{"formula": "BiCd2SbO6", "sg": "R3", "case": "at 300 kelvin", "xc": "r2SCAN meta-GGA", "frequency at 50% cumulative lattice thermal conductivity [1/cm]": 43, "frequency at 90% cumulative lattice thermal conductivity [1/cm]": 132}
{"formula": "SnN2", "sg": "Pa-3", "case": "at 600 K", "xc": "r2SCAN meta-GGA", "frequency at 50% cumulative lattice thermal conductivity [1/cm]": 94, "frequency at 90% cumulative lattice thermal conductivity [1/cm]": 207}
{"formula": "ZnCO3", "sg": "Pnma", "case": "at 300 kelvin", "xc": "r2SCAN meta-GGA", "frequency at 50% cumulative lattice thermal conductivity [1/cm]": 75, "frequency at 90% cumulative lattice thermal conductivity [1/cm]": 201}
{"formula": "Cd3TeS2", "sg": "Fdd2", "case": "at 300 kelvin", "xc": "r²SCAN+rVV10", "frequency at 50% cumulative lattice thermal conductivity [1/cm]": 22, "frequency at 90% cumulative lattice thermal conductivity [1/cm]": 72}
{"formula": "thiospinel MgCr2S4", "case": "at 600 kelvin", "xc": "r2SCAN meta-GGA", "frequency at 50% cumulative lattice thermal conductivity [1/cm]": 66, "frequency at 90% cumulative lattice thermal conductivity [1/cm]": 171}
{"formula": "BeO", "sg": "P4_2/mnm", "case": "at 300 kelvin", "xc": "r2SCAN meta-GGA", "frequency at 50% cumulative lattice thermal conductivity [1/cm]": 259, "frequency at 90% cumulative lattice thermal conductivity [1/cm]": 474}
{"formula": "LiGeBO4", "sg": "I-4", "case": "at 600 K", "xc": "r2SCAN meta-GGA", "frequency at 50% cumulative lattice thermal conductivity [1/cm]": 87, "frequency at 90% cumulative lattice thermal conductivity [1/cm]": 185}
{"formula": "Sr2Ca(BO3)2", "sg": "C2/m", "case": "at 600 kelvin", "xc": "r2SCAN meta-GGA", "frequency at 50% cumulative lattice thermal conductivity [1/cm]": 67, "frequency at 90% cumulative lattice thermal conductivity [1/cm]": 311}
{"formula": "alpha-Li2O", "case": "at 600 kelvin", "xc": "r2SCAN meta-GGA", "frequency at 50% cumulative lattice thermal conductivity [1/cm]": 248, "frequency at 90% cumulative lattice thermal conductivity [1/cm]": 475}
{"formula": "Ni3PtSi4", "sg": "P2_1/m", "case": "at 300 kelvin", "xc": "r2SCAN meta-GGA", "frequency at 50% cumulative lattice thermal conductivity [1/cm]": 56, "frequency at 90% cumulative lattice thermal conductivity [1/cm]": 130}
{"formula": "Ba2LaAlS5", "sg": "Cmc2_1", "case": "at 600 kelvin", "xc": "r²SCAN+rVV10", "frequency at 50% cumulative lattice thermal conductivity [1/cm]": 40, "frequency at 90% cumulative lattice thermal conductivity [1/cm]": 132}
{"formula": "CaMgSnO4", "sg": "Imma", "case": "at 600 kelvin", "xc": "r2SCAN meta-GGA", "frequency at 50% cumulative lattice thermal conductivity [1/cm]": 72, "frequency at 90% cumulative lattice thermal conductivity [1/cm]": 227}